Computed values

When cleavage fracture on a (111) plane decorated with P_Si substitutional defects in cubic Si (silicon) in Fd3̄m (1 P per 4 primitive in-plane unit cells (planar density 1.95 × 10¹⁴ cm⁻²), electrically neutral cell, fracture plane between layers initially 2.36 Å apart) is calculated with r²SCAN (remark: not checked against measurements; may depend on the slab's thickness; less certain, as the guest may lift the face's reconstruction), the change in the relaxed work of separation per P atom (its segregation energy from the crystal to the new surface, negative if it embrittles) is -1.44 eV, the relative change in the relaxed work of separation (from the pure crystal's) is -14.8 % and the relaxed work of separation (both faces together) is 2.58 J/m².